Computed values

DFT-r2SCAN run on monoclinic ScOF [P21/c, monoclinic], temperature: 300 finished: lattice thermal conductivity along c at 300 K by the Boltzmann equation in r2SCAN = 9.18 W/(m K)
DFT-r2SCAN run on ZrSiO4 [I41/amd], temperature: 300 finished: lattice thermal conductivity along c at 300 K by the Boltzmann equation in r2SCAN = 24.15 W/(m K) [lab value: thermal conductivity = 4.8 W/(m K) (zircon, along c, 298 K)]
r2SCAN+rVV10 run on wurtzite AlSb, temperature: 300 finished: lattice thermal conductivity along c at 300 K by the Boltzmann equation in r2SCAN = 44.17 W/(m K) [lab value: AlSb (F-43m): thermal conductivity = 60 W/(m K) (298 K, undoped)]
r2SCAN+rVV10 run on orthorhombic ScAsS3 [Pnma, orthorhombic], temperature: 300 finished: lattice thermal conductivity along c at 300 K by the Boltzmann equation in r2SCAN = 1.97 W/(m K)
DFT-r2SCAN run on monoclinic AlBeF5 [C2/c, monoclinic], temperature: 300, grain: 20 finished: lattice thermal conductivity along c at 300 K by the Boltzmann equation in r2SCAN = 10.82 W/(m K)
r2SCAN+rVV10 run on hexagonal ordered SiAs0.5P0.5 [P-6m2, hexagonal], temperature: 300 finished: lattice thermal conductivity along c at 300 K by the Boltzmann equation in r2SCAN = 2.50 W/(m K)
DFT-r2SCAN run on tetragonal V3Cd2Ba2TlO12 [I41/acd, tetragonal], temperature: 300 finished: lattice thermal conductivity along c at 300 K by the Boltzmann equation in r2SCAN = 1.29 W/(m K)
DFT-r2SCAN run on orthorhombic Sn3ZrO8 [Pmmm, orthorhombic], temperature: 300 finished: lattice thermal conductivity along c at 300 K by the Boltzmann equation in r2SCAN = 42.04 W/(m K)
DFT-r2SCAN run on orthorhombic ZrSc2O5 [Cmcm, orthorhombic], temperature: 300 finished: lattice thermal conductivity along c at 300 K by the Boltzmann equation in r2SCAN = 14.46 W/(m K)
DFT-r2SCAN run on tetragonal Ir2VLuSb2 [I-42d, tetragonal], temperature: 300 finished: lattice thermal conductivity along c at 300 K by the Boltzmann equation in r2SCAN = 5.80 W/(m K)
DFT-r2SCAN run on MgCd2ZnSb4 [P21], temperature: 300 finished: lattice thermal conductivity along c at 300 K by the Boltzmann equation in r2SCAN = 1.29 W/(m K)
DFT-r2SCAN run on monoclinic PdGeO4 [P2/m, monoclinic], temperature: 300 finished: lattice thermal conductivity along c at 300 K by the Boltzmann equation in r2SCAN = 29.94 W/(m K), ratio of the lattice thermal conductivity to the linear expansion at 300 K in r2SCAN = 5.41 MW/m
DFT-r2SCAN run on SnGe4Si3 [I-42m], temperature: 300 finished: lattice thermal conductivity along c at 300 K by the Boltzmann equation in r2SCAN = 32.45 W/(m K)
DFT-r2SCAN run on tetragonal HgLi2GeTe4 [I-42m, tetragonal], temperature: 300 finished: lattice thermal conductivity along c at 300 K by the Boltzmann equation in r2SCAN = 1.08 W/(m K)
r2SCAN+rVV10 run on hexagonal ZrCl2 [P63/mmc, hexagonal], temperature: 300 finished: lattice thermal conductivity along c at 300 K by the Boltzmann equation in r2SCAN = 1.30 W/(m K), rise in the lattice thermal conductivity in r2SCAN with dispersion forces at 300 K with one isotope of each element = 9.9 %
r2SCAN+rVV10 run on Tl2SiTe3 [Pnma], temperature: 300 finished: lattice thermal conductivity along c at 300 K by the Boltzmann equation in r2SCAN = 0.20 W/(m K)
DFT-r2SCAN run on monoclinic AlGa2O4 [C2/m, monoclinic], temperature: 300 finished: lattice thermal conductivity along c at 300 K by the Boltzmann equation in r2SCAN = 9.68 W/(m K)
DFT-r2SCAN run on tetragonal TaCuAg2Te4 [P-42m, tetragonal], temperature: 300 finished: lattice thermal conductivity along c at 300 K by the Boltzmann equation in r2SCAN = 3.23 W/(m K)
r2SCAN+rVV10 run on orthorhombic InCsSb4 [Pnma, orthorhombic], temperature: 300 finished: lattice thermal conductivity along c at 300 K by the Boltzmann equation in r2SCAN = 0.57 W/(m K)
DFT-r2SCAN run on tetragonal BeZnSi2N4 [I-4, tetragonal], temperature: 300, grain: 20 finished: lattice thermal conductivity along c at 300 K by the Boltzmann equation in r2SCAN = 59.97 W/(m K)
r2SCAN+rVV10 run on rhombohedral BiSb3Te6 [R-3m, rhombohedral], temperature: 300 finished: lattice thermal conductivity along c at 300 K by the Boltzmann equation in r2SCAN = 0.62 W/(m K) [lab value: thermal conductivity = 1.4 W/(m K) (single crystal, 3.5e+19 carriers per cm³, in the basal plane, 300 K, p-type)]
DFT-r2SCAN run on tetragonal Ga2BeO4 [I-42d, tetragonal], temperature: 300 finished: lattice thermal conductivity along c at 300 K by the Boltzmann equation in r2SCAN = 25.58 W/(m K), ratio of the lattice thermal conductivity to the linear expansion at 300 K in r2SCAN = 9.35 MW/m
DFT-r2SCAN run on AlBO3 [C2/c], temperature: 300 finished: lattice thermal conductivity along c at 300 K by the Boltzmann equation in r2SCAN = 39.81 W/(m K)
DFT-r2SCAN run on rhombohedral Al4HfC4 [R-3m, rhombohedral], temperature: 300 finished: lattice thermal conductivity along c at 300 K by the Boltzmann equation in r2SCAN = 8.56 W/(m K)